DFT results

aqueous half-reaction [SnCl(H2O)5]³⁺ + 2 e⁻ ⇌ [SnCl(H2O)3]⁺ + 2 H2O by DLPNO-CCSD(T)/CBS//B3LYP-D4 plus ωB97M-V/SMD solvation with no outer waters and a literature proton hydration energy (remark: the same calculation in ωB97M-V/SMD missed its lab check; the method's mean absolute error on like measurements is 0.29 V) => standard redox potential (vs. SHE) 1.11 V
aqueous half-reaction [MoOF5]⁻ + e⁻ ⇌ [MoOF5]²⁻ by r²SCAN-D4/SMD//B3LYP-D4 with 12 explicit outer waters (remark: the method's mean absolute error on like measurements is 0.30 V) => standard redox potential (vs. SHE) 0.58 V
aqueous half-reaction [Cu(C3H6NO2)(H2O)4]⁺ + e⁻ ⇌ [Cu(C3H6NO2)(H2O)] + 3 H2O, ligand, in any protonation state: L-alaninate by PBE0-D3(BJ)/SMD//B3LYP-D4 with no outer waters and a literature proton hydration energy (remark: the same calculation in ωB97M-V/SMD missed its lab check; the method's mean absolute error on like measurements is 0.38 V) => standard redox potential (vs. SHE) 0.13 V
aqueous half-reaction [PtCl(OH)3(H2O)2] + 2 H⁺ + 2 e⁻ ⇌ [PtCl(OH)(H2O)2] + 2 H2O by PBE0-D3(BJ)/SMD//B3LYP-D4 with no outer waters (remark: the same calculation in ωB97M-V/SMD missed its lab check; the method's mean absolute error on like measurements is 0.38 V) => standard redox potential (vs. SHE) 1.10 V
aqueous half-reaction [Cu(C5H7O2)(H2O)4]⁺ + e⁻ ⇌ [Cu(C5H7O2)(H2O)] + 3 H2O, ligand, in any protonation state: acetylacetonate by r²SCAN-D4/SMD//B3LYP-D4 with 12 explicit outer waters (remark: the method's mean absolute error on like measurements is 0.30 V) => standard redox potential (vs. SHE) -0.26 V
aqueous half-reaction [Co(OH)3(H2O)3] + H⁺ + e⁻ ⇌ [Co(OH)2(H2O)4] by ωB97M-V/C-PCM//B3LYP-D4 with no outer waters (remark: the same calculation in ωB97M-V/SMD missed its lab check) => standard redox potential (vs. SHE) 1.51 V
aqueous half-reaction [Sn(C6H4O2)(OH)2(H2O)2] + 2 e⁻ ⇌ [Sn(C6H4O2)(OH)2]²⁻ + 2 H2O, ligand, in any protonation state: catecholate by ωB97M-V/C-PCM//B3LYP-D4 with no outer waters and a literature proton hydration energy (remark: the same calculation in ωB97M-V/SMD missed its lab check) => standard redox potential (vs. SHE) -0.48 V
aqueous half-reaction [MoO2(H2O)4]²⁺ + H⁺ + e⁻ ⇌ [MoO(OH)(H2O)4]²⁺ by LC-ωPBE-D3(BJ)/SMD//B3LYP-D4 with no outer waters (remark: the same calculation in ωB97M-V/SMD missed its lab check; the method's mean absolute error on like measurements is 0.44 V) => standard redox potential (vs. SHE) 0.78 V